DFT results

| Crystal | Space group | System | Functional | Result |
|---|---|---|---|---|
| tungsten(IV) sulfide | P63/mmc, no. 194 | +3.6% (0001) biaxial strain, out-of-plane dimension fixed | optB88-vdW | E(ε) − E(0) 41.19 meV per atom; average in-plane stress (σ_xx + σ_yy)/2 (tensile > 0) 9.243 GPa |
| ZrGeSi2O8 | P3, no. 143 | - | DFT-PBE | atomic volume 19.3 A^3/atom |